Simulation summary

hydroxylated monoclinic ZrO2(001), with 7.5 bridging OH per nm², surface Zr atom (bonded to 6 O, and to Cl of the adsorbate; 1.1 Å below the adsorbate-free surface's top heavy atom) beside the adsorbed product of the step O-H* + AlCl3 → O-AlCl2* + HCl, coverage 0.93 per nm² | r2SCAN+rVV10 (remark: the product may have lower forms) | minimum Zr–O bond length 1.99 Å | distance from Zr to its farthest bonded O neighbor 2.33 Å | substrate–adsorbate bond distance d(Zr–Cl) 2.73 Å